Computed values

ordered LiBr0.5I0.5(010) slab [Cm, #8], film thickness 10.8 Å by LDA => ionization potential 6.62 eV
Ge2ZrF8 [C2/m, #12], 2D sheet, 1 monolayer by vdW-DF3-opt2 => ionization potential 7.25 eV